Crystal, Space group, Method, Result
CaNi2Th2, P6_3/mmc, r2SCAN+rVV10, largest atomic moment 0.18 μB; magnetisation 0.05 T; size of the spin polarisation at Fermi level 29 %; lead of parallel spins over the best other order 8 meV per magnetic atom
CoMnSe2, Pc, r2SCAN+rVV10, largest atomic moment 3.93 μB; magnetisation 0.00 T; lead of parallel spins over the best other order -191 meV per magnetic atom
FeMnO4Sr2, I-42m, r2SCAN+U+rVV10, largest atomic moment 3.95 μB; magnetisation 0.00 T; lead of parallel spins over the best other order -67 meV per magnetic atom
Fe2LaO6, P-31m, r2SCAN, largest atomic moment 2.39 μB; magnetisation 0.11 T; lead of parallel spins over the best other order -46 meV per magnetic atom